Computed values

HSE06+D3(BJ) gives yttrium incorporated on the scandium sublattice (Y(Sc)) in ScBr2I (space group C2/m) (sublattice concentration 1/8) a ΔE_sub of -0.65 eV.
DFT-r2SCAN gives magnesium incorporated on the zinc sublattice (Mg(Zn)) in Y2ZnAl (space group Fm-3m) (sublattice concentration 1/8) a ΔE_sub of 0.33 eV.
PET-OMAD-S (machine-learned potential) predicts that Pb substituting for Al (next to 1 Au and 3 Ge) in CaAuAl4Ge2 (space group R-3m) (1 in 16) has a ΔE_sub of 1.14 eV.
DFT-PBEsol gives nickel incorporated on the manganese sublattice (Ni(Mn)) in BaSrMn2O5 (space group P4/mmm) (sublattice concentration 1/8) (remark: not the ground state) a ΔE_sub of 1.53 eV.
DFT-r2SCAN predicts that titanium incorporated on the tantalum sublattice (Ti(Ta)) in Ta2NbN3 (space group P6_3/mmc) (sublattice concentration 1/16) has a ΔE_sub of -1.09 eV.
PET-OMAD-S (machine-learned potential) predicts that tungsten incorporated on the molybdenum sublattice (W(Mo)) (next to 4 Mo and 12 Ru) in Ti3Mo3Ru7 (space group R3m) (sublattice concentration 1/12) has a ΔE_sub of -0.08 eV.
DFT-HSE06 gives fluorine incorporated on the nitrogen sublattice (F(N)) in Ti2ZnN MAX phase (sublattice concentration 1/8) a ΔE_sub of 1.65 eV.
DFT-r2SCAN predicts that Mo substituting for V in α-Sr2VO4 (space group I4/mmm) (1 in 5) has a ΔE_sub of 1.66 eV.
r2SCAN+SOC gives In substituting for Au in BaAuZn2Ge (space group I4mm) (1 in 5) a ΔE_sub of 0.57 eV.
r2SCAN+D3(BJ) gives tin incorporated on the sulfur sublattice (Sn(S)) in alpha-mercury(II) sulfide (sublattice concentration 1/12) a ΔE_sub of 1.92 eV.
DFT-PBEsol gives hafnium incorporated on the zirconium sublattice (Hf(Zr)) (7-fold site) in Zr3CoSi3 (space group C2/m) (sublattice concentration 1/18) a ΔE_sub of 0.25 eV.
SOGGA11 gives Ni substituting for C in Ag2CO3 (space group P21/m) (1 in 6) (remark: doubtful: it includes the strain energy of another functional's geometry) a ΔE_sub of 4.24 eV.
DFT-r2SCAN predicts that lead incorporated on the tantalum sublattice (Pb(Ta)) in 2H-tantalum disulphide (sublattice concentration 1/8) (remark: doubtful: it includes the strain energy of another functional's geometry) has a ΔE_sub of 5.17 eV.
DFT-HSE06 gives vanadium incorporated on the silver sublattice in delafossite silver gallate (space group R-3m) (sublattice concentration 1/7) (remark: doubtful: it includes the strain energy of another functional's geometry) a ΔE_sub of -0.92 eV.
DFT-HSE06 gives cadmium incorporated on the germanium sublattice (Cd(Ge)) (5-fold site) in post-titanite CaGe2O5 (sublattice concentration 1/8) (remark: doubtful) a ΔE_sub of 6.25 eV.
MACE-MPA-0 (machine-learned potential) predicts that In substituting for Sn in NbSnS2Se2 (space group P-3m1) (1 in 4) (remark: doubtful: it includes the strain energy of another functional's geometry) has a ΔE_sub of 0.02 eV.